ZnMnSeS [R3m] by r2SCAN → average electron effective mass 1.10 m_e
Na7In3Se8 [P-1] by r2SCAN+rVV10 → average electron effective mass 0.22 m_e
C15H10O3 [Cc] by r2SCAN+rVV10 → average electron effective mass 7.50 m_e
orthorhombic ZnFeGaO₄ [Imma] by r2SCAN+U → average electron effective mass 2.40 m_e
monoclinic BaMnS₃ [C2/c] by r2SCAN → average electron effective mass 1.20 m_e
Ca3Ta4O12F2 [R-3m] by r2SCAN → average electron effective mass 0.91 m_e
Rb2WBr2Cl4 [I4/mmm] by r2SCAN+U+rVV10 → average electron effective mass 2.10 m_e
C7H13Cl3HgN2 [Cc] by r2SCAN+rVV10 → average electron effective mass 2.70 m_e
triclinic C₆H₉BrN₂O₆P₂ [P1̄] by r2SCAN+rVV10 → average electron effective mass 10.00 m_e
monoclinic K₂PmPuTe₄ [P2/m] by r2SCAN+rVV10 → average electron effective mass 10.00 m_e
Li2Tl2PaSe4 [C2/m] by r2SCAN+rVV10 → average electron effective mass 5.30 m_e
rhombohedral Cs₂U₃MoO₁₂ [R3̄m] by r2SCAN+U → average electron effective mass 8.00 m_e
monoclinic Ag₅Br₂F₃ [C2/m] by r2SCAN → average electron effective mass 0.29 m_e
monoclinic K₂PbPaS₄ [P2/m] by r2SCAN+rVV10 → average electron effective mass 9.80 m_e
Th2(BO4)(PO4) [P21/c] by r2SCAN → average electron effective mass 37.00 m_e
monoclinic LaMoN₃ [Pm] by r2SCAN → average electron effective mass 0.46 m_e